DFT results

PBEsol run on AlScLa2O6 in P4/mmm, no. 123, under 5 GPa pressure finished: dilatation ΔV/V = -2.470 %
LDA run on GeAs2CSe5 in P3m1, no. 156 (remark: doubtful: it includes the strain energy of another functional's geometry) finished: E_form = 0.4 eV/atom
PET-OMat-S (machine-learned potential) run on Cu2BrI in R3m finished: E_form = -0.3 eV/atom
WC+SOC run on rhodium monotelluride in P63mc, no. 186 finished: density of states within about 0.2 eV of the Fermi energy = 0.636 states/eV per atom
HSE06 run on AlNb4N5 in C2/m, no. 12 finished: calculated bandgap = 0.0 eV
HSE06 run on Sc2CuAuO4 in P-6m2, no. 187, under 9 GPa pressure finished: calculated bandgap = 2.9 eV
PBEsol run on ScAlB2N4 in Pm, -2% uniaxial strain along [001] finished: E_strain = 3.100 meV atom⁻¹, uniaxial stress σ (positive in tension) = -5.697 GPa
PBEsol run on GaAlP2 in R3m, on the lattice of GaAlAs2 finished: conduction-band effective mass = 0.10 m_e